NiGe$_{2}$ (space group Pnnm) | HISS | DOS near E$_{F}$ (about ±0.4 eV) 0.237 states/eV per atom